First-principles data

Mn$_{2}$InGaO$_{6}$ (R3, rhombohedral); r2SCAN+U; m$_{e}$* (∥ ab): 1.6 m_0; electron m* (∥ c): 1.2 m_0
NaHg$_{2}$Cl$_{5}$ (P1, triclinic); HSE06; computed E$_{g}$^dir: 4.16 eV; computed band gap with SOC: 3.41 eV; computed minimum vertical band gap in the presence of SOC: 4.16 eV